Computed values

According to PBEsol ΔSCF on r²SCAN geometries, Pd on Zr's site in monoclinic ZrO2 in P21/c (charge 0, atom: Pd with 6 O at 1.96 to 2.15 Å, part of the defect) (remark: such values missed their lab check, which had only other elements; less sure, as charge may have moved towards the hole) has a Pd 3d BE shift referenced to the palladium-on-zirconium defect with charge -2 of 2.85 eV.